DFT results

Formula; Space group; Functional; Computed least direct gap [eV]
Na2Nb2MoO6; C2221; HSE06 hybrid DFT; 1.97